## PbSnO3 (R-3), at 3 GPa
GGA-PBEsol results
static permittivity: 14.3
experimental value: PbSnO3 (phase not stated) at ambient pressure: static permittivity 12 (ceramic, 293 K, at 1 MHz)

## KCdClBr2 (P21/m), in the RbCdClBr2 lattice
GGA-PBEsol results
static permittivity: 9.3